First-principles data

At the DFT-r2SCAN level, Rb2PtP2 [Cmcm] (temperature: 300) shows a lattice thermal conductivity along the most conductive direction at 300 K (BTE, r2SCAN) of 0.91 W/m-K, a κ_lat along the lowest-conductivity axis (T = 300 K, BTE, r²SCAN) of 0.49 W/m-K, a r2SCAN Boltzmann-transport lattice thermal conductivity anisotropy (highest/lowest direction) at 300 K of 1.86, a directionally averaged lattice thermal conductivity κl at 300 K for a monoisotopic composition (Peierls–Boltzmann equation, r2SCAN) of 0.66 W/m-K, an average frequency-normalised phonon linewidth at 300 K (Boltzmann transport, r2SCAN) of 5.6 % and a relative coherence contribution to the lattice thermal conductivity at 300 K (BTE, r2SCAN) of 15 %. According to DFT-r2SCAN, PtP2 (platinum diphosphide) [C2/c] has a formation energy per atom of -0.7 eV per atom.